At the r²SCAN+D3(BJ)-ATM level, Zn3SSeTe in Cm (shear strain of +3.38% between the [001] and [010] directions) shows an energy relative to the unstrained structure of 3.398 meV per atom and a shear component of the stress tensor of 1.393 GPa.

At the MACE-MPA-0 (machine-learned potential) level, L21 MnFe2Si (shear strain of +3.6% between the [110] and [001] directions) shows an energy relative to the unstrained structure of 6.625 meV per atom and a shear component of the stress tensor of 5.440 GPa.